Computed values

1. (1 0 0)-oriented orthorhombic TiIr2 surface (Cmmm), 7.7 Å film: DFT-HSE06 mean density of states in a window of roughly ±0.2 eV centred on E_F 0.530 states/eV per atom